r2SCAN+rVV10 run on one O2 molecule on free-standing monolayer h-BN with a ten-atom, two-ring pore whose 8 edge atoms are each terminated by one H, transition state for passage through the defect, whose two faces differ after relaxation, one taken as the upper (remark: the molecule can also react with the sheet; within the noise) finished: ω_harm of the guest (3rd highest mode, frozen sheet) = 91 cm-1, adsorbate harmonic frequency with the sheet frozen (4th highest mode) = 48 cm-1, harmonic wavenumber of the guest with the sheet held still (5th highest mode, negative if imaginary) = -46 cm-1, imaginary wavenumber along the reaction path (frozen sheet) = 91 cm-1